Simulation summary

At the DFT-r2SCAN level, wurtzite ZnS with Cd on 50% of the cation sites (stress-free, one quasi-random Zn24Cd24S48 cell) (remark: not checked against measurements) shows an electromechanical coupling kt² of 1.2 %. According to DFT-HSE06, wurtzite ZnS containing 8.33 at.% cadmium relative to total cations (σ = 0, single SQS configuration, Zn44Cd4S48) (remark: not checked against measurements) has an electromechanical coupling kt² of 0.3 %.